[PET-OMat-S (machine-learned potential)] Ti4Ta3CrN6 in C2/m: V/N = 11.0 Å^3/atom
[DFT-PBEsol] Ta2AlC MAX phase in P63/mmc: density of electronic states g(E) within roughly 0.4 eV on either side of the Fermi level = 0.308 states/eV per atom
[DFT (r2SCAN)] In5GaP6 in #8, neutral V_In defect (site 4 of 5), supercell size: 36 atoms: average outward relaxation of the first-neighbor shell around the defect = -0.102 Å, largest host-atom relaxation distance = 0.326 Å
[hybrid DFT (HSE06)] CrNi5 in #189, (10-10) face, d_slab = 11.0 Å (remark: doubtful): WF = 4.01 eV